Calculated properties

W3TiS6Se2 in P3m1, No. 156 was studied in PBE+D3(BJ), where its crystal density equals 7.242 g/cc, its average distance from each atom to its closest neighbor equals 2.431 Å, its unit-cell edge length a equals 3.217 Å, its c-axis length equals 24.29 Å and its mean distance between the titanium site and the 6 closest atoms equals 2.403 Å.
AsVSe2Te2 in P2/m, No. 10 (at the lattice parameters of SbVSe2Te2) was studied in LDA, where its density of electronic states g(E) within roughly 0.4 eV on either side of the Fermi level equals 0.534 states/eV per atom and its largest local magnetic moment (spin contribution) equals 0.990 μ_B.